Computed values

At the r2SCAN meta-GGA level, the Mn-C pair (Mn on Mo's site and interstitial C) in Mo (space group Im-3m) (108-site supercell, 3.52 Å apart, sharing 2 host neighbours, C beside 6 Mo) shows a change in total relaxation volume on association of the two defects of 0.2 Å³, a max. displacement of a matrix atom of 0.38 Å, a Mn Bader charge of 0.28 e, a d_min(Mn-Mo) of 2.74 Å, an off-centre shift of manganese relative to its lattice site of 0.03 Å and a C Bader charge of -1.50 e.